Simulation summary

Si₃N₄ glass, one H2 molecule by transition-state theory on r2SCAN+rVV10 (remark: not checked against measurements; a learned potential made the glass; for the intact gas, which may also react with the glass; uncertain by an order of magnitude or more; a real film may be far more permeable; in some cells the gas reacts beyond the saddle) -> decadic logarithm of the gas permeability coefficient in mol/(m s Pa), low-concentration limit, 25 °C, median of 5 model cells -63.1, decadic logarithm of the gas permeability coefficient in mol/(m s Pa), low-concentration limit, 200 °C, median of 5 model cells -44.7, decadic logarithm of the gas permeability coefficient in mol/(m s Pa), low-concentration limit, 400 °C, median of 5 model cells -35.5, decadic logarithm of the gas permeability coefficient in mol/(m s Pa), low-concentration limit, 900 °C, median of 5 model cells -26.1
(336̄2) twin grain boundary in WC-structure MoP by DFT (r2SCAN) (remark: not checked against measurements) -> W_sep (to plain, relaxed crystal faces) 3.19 J/m2, ideal brittle fracture energy of the perfect lattice on the GB planes 5.00 J/m2
adsorbate-free Si(100) with buckled Si-Si dimers in a p(2×2) arrangement, C atom (bonded to 3 H and N; one of 4 alike) of intact adsorbed SiH2(NMe2)2, coverage 0.85 per nm² by r2SCAN ΔSCF on r2SCAN+rVV10 geometries (remark: its lab check passed, but had no case like this; partly dissociated, with a bond stretched by over 18%) -> binding energy Eb of the carbon 1s level with respect to the vacuum level of the surface without adsorbates (calibrated to one measured line) 291.14 eV
gas-phase reaction InH2I → InH + HI by CCSD(T)//PBE0-D3(BJ) (remark: not checked against measurements) -> reaction enthalpy ΔHr at T = 298 K 138.3 kJ/mol